Calculated properties

Compound & System & Method & Remark & In 3d5/2 binding energy (referenced to the vacuum level of the adsorbate-free surface, calibrated to one measured line) [eV] \\
\hline
bare, unpassivated (110) InP & surface In atom (bonded to 3 P, and to S of the adsorbate; 0.5 Å below the adsorbate-free surface's top heavy atom) beside intact adsorbed H2S, surface coverage 0.68 nm⁻² & r2SCAN ΔSCF on r2SCAN+rVV10 geometries & its lab check passed, but had no case like this; its calibration, in a metal, may not carry over & 449.30 \\
(111) facet of In2O3 in the bixbyite structure, hydroxylated to 3.4 bridging OH per nm² & surface In atom (bonded to 5 O, and to O of the adsorbate; 1.3 Å below the adsorbate-free surface's top heavy atom; one of 3 alike) beside the adsorbed product of the step OH* + H2O2 → OOH* + H2O, surface coverage 0.56 nm⁻² & PBEsol ΔSCF on r2SCAN+rVV10 geometries & its calibration, in a metal, may not carry over; the product may have lower forms & 448.59 \\